{"compound": "monoclinic HfO2", "space_group": "P21/c", "system": "N on O's site next to Y on Hf's site, charge +3, spin 1/2, on the O site with 3 Hf at a mean 2.08 Å, about C1 symmetry, nucleus: Hf with 7 O at 2.02 to 2.26 Å and 1 N at 2.58 Å, 2.58 Å from the atom with the most spin", "method": "DD-PBE0 on HSE06 geometries", "∫(ρ↑ − ρ↓) dV over the atom's Voronoi cell [electrons]": 0.001}
{"compound": "alpha-Al2O3", "space_group": "R-3c", "system": "gallium–carbon defect pair (GaAl–CO), charge 0, spin 1, about C1 symmetry, nucleus: O with 4 Al at 1.86 to 2.06 Å, 2.6 Å from the atom with the most spin", "method": "HSE", "p-projected spin magnetization within the atom's PAW sphere [electrons]": 0.050}
{"compound": "second intermediate in the aqueous cleavage of the Si-C bond of Si(OH)3-CH3 (a cluster model of a low-k organosilicate) by acid hydrolysis with H3O⁺", "system": "4 further explicit waters, etchant at 1 mol/L, dissociative path; at this point: with the bond broken and nothing in its place", "method": "B3LYP-D4/C-PCM", "Si(central)–C(leaving) bond length [Å]": 3.171}
{"compound": "alpha-quartz O2Si", "space_group": "P3_221", "system": "sodium–hafnium defect pair (Na(i)–Hf(Si)), charge +1, atom: Na with 6 O at 2.23 to 2.48 Å and 2 Si at 2.81 to 2.87 Å, part of the defect", "method": "PBEsol ΔSCF on r2SCAN geometries", "remark": "such values missed their lab check, which had only other elements", "Na 1s BE shift referenced to the Na_i defect with charge +1 [eV]": -0.01}
{"compound": "amorphous In-Ga oxide (In:Ga = 1:5)", "system": "O atom (neighbours Ga at 1.80 Å (which has 4 O), Ga at 1.84 Å (3 O); 3.26 Å from the defect) at an O vacancy holding one H (charge -1; as H on metal; the missing O was bonded to 1 In and 2 Ga; nearest metals Ga at 1.8 Å, In at 2.1 Å, Ga at 2.1 Å, Ga at 3.4 Å and Ga at 3.6 Å)", "method": "LAK ΔSCF on r2SCAN geometries", "remark": "not checked against measurements; a learned potential made the glass; metals trap two of the electrons, and in HSE06 such forms are almost never as stable as charge +1; without the cell's charged background, about 0.2 eV higher per unit of positive charge", "E_B(O 1s) − ⟨E_B(O 1s, defect-free film)⟩ [eV]": -1.42}
{"compound": "InGaZnO4 quenched into the amorphous state at 270 K ps⁻¹", "system": "Zn atom (bonded to 4 O; to 3 O without the defect; 2.52 Å from the defect) at interstitial H (charge +1; as a hydroxyl; nearest metals Zn at 2.3 Å, Zn at 2.5 Å, Ga at 2.7 Å, Ga at 3.0 Å and In at 3.0 Å)", "method": "HSE06 on r2SCAN geometries", "remark": "such values missed their lab check; a learned potential made the glass", "⁶⁷Zn quadrupolar coupling constant C_Q [MHz]": 17.9}
{"compound": "an extra Ru atom in amorphous Ge2As3Se5", "system": "charge +4, Fermi level at mid-gap, mean over cells' lowest sites", "method": "HSE06 on r2SCAN geometries", "remark": "not checked against measurements; a learned potential made the glass; charge or spin leaves the guest in some cells; the guest binds to a flaw of the glass in some cells", "E_sol (ref. free Ru atom) [eV]": -2.30}
{"compound": "rutile TiO2", "space_group": "P42/mnm", "system": "Ru on Ti's site, net spin 1 μB at charge +3 and 2 μB at charge +2", "method": "HSE", "remark": "depends on the cell's size; the host also self-traps holes; from an extrapolated curve; such barriers missed their lab check, and real ones can be far lower", "ΔE_b for hole capture, q = +2 (classical, from potential energy curves along the configuration coordinate) [eV]": 0.04, "Marcus hole-capture barrier, q = +2 [eV]": 0.04}
{"compound": "reaction Ir(C2H4)2(acac)* → Ir(CH3C(O)CC(CH3)O)(C2H4)2* + H* on Ir(211) precovered with 5.5 H per nm²", "system": "1.82 nm² cell, acac: acetylacetonate", "method": "harmonic transition-state theory on optB88-vdW//rev-vdW-DF2", "remark": "the same calculation in rev-vdW-DF2 missed its lab check on clean surfaces' barriers; may be too fast, as any rise to the separated fragments isn't counted", "log10 of the forward rate constant in s⁻¹ at 200 °C": 3.0, "log10 of the forward rate constant in s⁻¹ at 300 °C": 4.9, "log10 of the forward rate constant in s⁻¹ at 400 °C": 6.2, "log10(s_r) at 300 °C, with s_r the reactive sticking coefficient without blocking by the layer": 0.0}
{"compound": "Sn at the Σ13 (431)[-111] symmetric tilt grain boundary in bcc Mo", "system": "substituting for Mo, 0.99 solute atoms per nm²", "method": "r²SCAN", "closest Sn-Mo approach [Å]": 2.79, "net Bader charge of the Sn solute atom [e]": -0.13, "expansion normal to the boundary relative to the clean boundary [Å]": 0.03}
{"compound": "abstraction Zn(CH3)2(g) + O(g) → Zn(CH2)(CH3)(g) + OH(g)", "method": "ωB97X-D3(BJ)", "reaction entropy change ΔS at 298 K and a pressure of 1 bar [J/(mol K)]": 30.2, "zero-point energy correction to the reaction enthalpy [kJ/mol]": -12.4}
{"compound": "HCHO* → HCO* + H* on ethylbenzene-precovered Ru(0001) (1.3 molecules/nm²)", "system": "1.59 nm² cell, PhEt: ethylbenzene", "method": "harmonic transition-state theory on r2SCAN+rVV10//rev-vdW-DF2", "remark": "the same calculation in rev-vdW-DF2 missed its lab check on clean surfaces' barriers", "log10 of the forward rate constant in s⁻¹ at 200 °C": 11.1, "log10 of the forward rate constant in s⁻¹ at 300 °C": 11.4, "log10 of the forward rate constant in s⁻¹ at 400 °C": 11.7}
{"compound": "bare Al(111)", "system": "band of the C-H stretch of CH bonded to two C (4 modes per cell) at the reacting site after the step RuCp2 → Ru(C5H5)* + C5H5*, 1.1 nm² cell", "method": "GGA-PBEsol", "remark": "such values missed their lab check in r2SCAN+rVV10; the product may have lower forms", "intensity-weighted mean harmonic frequency [cm⁻¹]": 3118}
{"compound": "3C-CSi", "system": "ruthenium dopant on a silicon site (RuSi), 3C polytype, charge +1, spin 1/2, about D2d symmetry, nucleus: C with 4 Si at 1.88 to 1.89 Å, 4.75 Å from the atom with the most spin, mean of 4 alike", "method": "r2SCAN on HSE06 geometries", "remark": "in a test radical the isotropic part was over 25% off the all-electron value", "isotropic ¹³C hyperfine coupling constant [MHz]": 4.25, "dipolar ¹³C hyperfine coupling constant T (A∥ = a_iso + 2T) [MHz]": 1.01}
{"compound": "wurtzite ZnO", "space_group": "P63mc", "system": "Al on Zn's site next to Li on Zn's site, charge 0, Cs symmetry, local vibrational mode: the 3rd highest of 10, mainly a stretch of O-Al", "method": "PBEsol at r2SCAN's lattice", "remark": "its lab check passed, but had no case like this", "ν_harm [cm⁻¹]": 644}
{"compound": "cubic RuTi", "space_group": "Pm-3m", "system": "iron diffusion via vacancies, occupying the Ru lattice site, associated with a missing Ru atom", "method": "optB86b-vdW on r2SCAN geometries", "remark": "not checked against measurements", "solute–vacancy binding enthalpy at 0 K (positive when the pair is bound) [eV]": 0.07}
{"compound": "gas-phase protolysis Ni(tmeda)Cl2 + H2O2 → Ni(tmeda)(OOH)Cl + HCl", "system": "tmeda: tetramethylethylenediamine", "method": "collision-limit rate theory on ωB97M-V//ωB97X-D3(BJ)", "remark": "this method missed its lab check on rates; no saddle was found, and the real rate may be far lower", "upper bound on log₁₀(k_∞/k_coll) at 100 °C": -11.1, "upper bound on log₁₀(k_∞/k_coll) at 200 °C": -8.9, "upper bound on log₁₀(k_∞/k_coll) at 300 °C": -7.5, "upper bound on log₁₀(k_∞/k_coll) at 400 °C": -6.5}
{"compound": "the aqueous conversion of [Mn(C6H4O2)2(H2O)]²⁻ (distorted trigonal bipyramidal, sextet, ligand bound by 4 phenolic O) to [Mn(C6H4O2)2(H2O)2]²⁻ (square pyramidal, sextet, ligand bound by 3 phenolic O)", "system": "balanced by liquid water; ligand, in any protonation state: catecholate", "method": "ωB97M-V/SMD//B3LYP-D4 with no outer waters", "remark": "not checked against measurements", "Gibbs energy change under standard-state conditions at 25 °C [kJ/mol]": 17.5}
{"compound": "IrAl", "space_group": "Pm-3m", "system": "randomly placed interstitial N atoms, 11.8 per 100 lattice sites, begun on the site that a DFT search chose", "method": "GGA-PBEsol", "remark": "the interstitials may not be on their most stable site; many interstitials left their starting site; not fully relaxed", "rms displacement u_rms of atoms from their lattice sites [Å]": 0.28, "maximum principal strain of any cell against the equal-volume ideal crystal, uncertainty up to 2 percentage points [%]": 1.9, "average number of aluminum atoms coordinating an interstitial": 2.6, "average number of iridium atoms coordinating an interstitial": 2.2}
{"compound": "CaF2(111) facet", "system": "ligand transfer F* + BCl3 → Cl* + BFCl2, which hands Cl to a top Ca atom (originally bonded to 7 F), A = 1.52 nm² per surface cell", "method": "RPBE//r2SCAN+rVV10", "remark": "r2SCAN+rVV10 missed its lab check on barriers; a lower path may exist; a more strongly bound state lies off this path; the saddle may be that of another motion", "maximum energy climb along the path through desorption, from any state to a later one [eV]": 0.18}
{"compound": "amorphous In-Ga-Zn oxide (In:Ga:Zn = 2:3:1)", "system": "O atom (bonded to 2 In and 1 Ga; 3.17 Å from the defect) at an O vacancy (charge 0; the missing O was bonded to 1 In, 2 Ga and 1 Zn; nearest metals In at 1.6 Å, Ga at 1.7 Å, Ga at 2.3 Å, Zn at 2.8 Å and Ga at 3.4 Å)", "method": "r²SCAN", "remark": "such values missed their lab check; a learned potential made the glass; the sign means little, as η is near 1", "oxygen-17 quadrupolar coupling C_Q [MHz]": 1.85, "EFG tensor asymmetry": 0.93}
{"compound": "surface reaction H2O2(ads) → 2 OH(ads) on Rh(111) with 1.9 preadsorbed Cp ligands per nm²", "system": "lateral cell area: 1.57 nm²", "method": "RPBE//rev-vdW-DF2", "remark": "the clean surface's value is doubtful; the clean surface's cell may differ in width", "TS energy shift, covered minus clean surface, gas-referenced [eV]": -0.03}
{"compound": "H-passivated Si(110) (one H per top-layer Si)", "system": "recoil ejection of H from the surface, recoil of the topmost H atom (1 H-Si bond to the surface) at 50° to the outward normal, random open azimuth, 1.25 nm² supercell at 0 K", "method": "PBEsol on r2SCAN geometries", "remark": "the same calculation in r2SCAN missed its lab check on differences between elements' cohesive energies", "unrelaxed binding energy of H (cost of removal as a neutral atom, all atoms fixed) [eV]": 3.49}
{"compound": "monoclinic O2Zr", "space_group": "P2_1/c", "system": "gallium dopant on a zirconium site (GaZr)", "method": "HSE", "nearest-neighbour Ga–O distance, charge state -3 [Å]": 2.08, "off-center displacement of Ga (charge state -3) [Å]": 0.17}